Calculated properties

Compound  Symmetry  System  Theory  Remark  Result
Ni$_7$Sn  P-6m2  using the Ni$_7$Ge cell parameters  LDA  -  N(E) within ~0.2 eV of E$_F$ 1.561 states/eV per atom; spin polarization near the Fermi level -40.82 %; maximum spin magnetic moment on a single atom 0.331 μB
Ta$_4$Ge$_3$P  R-3m  -  HSE06  -  N(E) within ~0.2 eV of E$_F$ 0.290 states/eV per atom
BaAg$_4$Sb$_2$  R-3m  -  HSE06  -  N(E) within ~0.2 eV of E$_F$ 0.102 states/eV per atom
CaAgPb2  P4/nmm  -  r²SCAN  doubtful  N(E) within ~0.2 eV of E$_F$ 0.492 states/eV per atom
IrSi  P21/c  +2.4% biaxial strain in the (001) plane, other dimensions held  r²SCAN  -  N(E) within ~0.2 eV of E$_F$ 0.096 states/eV per atom; ΔE vs. the undeformed cell 26.92 meV per atom; mean biaxial stress (tension positive) 12.13 GPa
Sr$_2$In$_6$Si  P-3m1  -  OFR2  -  N(E) within ~0.2 eV of E$_F$ 0.451 states/eV per atom
Nb8Re  I4/mmm  at 4 GPa  optB88-vdW  -  N(E) within ~0.2 eV of E$_F$ 1.097 states/eV per atom
Fe$_5$Pt$_4$Pd  Pmmm  under 12 GPa pressure  PBEsol+SOC  -  N(E) within ~0.2 eV of E$_F$ 0.666 states/eV per atom; maximum spin magnetic moment on a single atom 2.790 μB; highest atom-resolved orbital moment m$_L$ in absolute value 0.062 μB